{"compound": "H–Si(100)(2×1) with one Si–H bond per dimer atom", "system": "Si atom (in SiH2; bonded to 2 H, and to 2 Si of the surface) of reacted SiH2 (inserted into a surface Si-Si bond), coverage 0.85 per nm²", "method": "HSE06 ΔSCF on r²SCAN+rVV10 geometries", "remark": "its lab check passed, but had no case like this; other products may be lower", "Si 2p3/2 XPS binding energy referred to the vacuum level of the surface before adsorption and calibrated to a single measured peak [eV]": 104.47, "Si 2p3/2 relative binding energy (substrate line set to zero) [eV]": 0.56}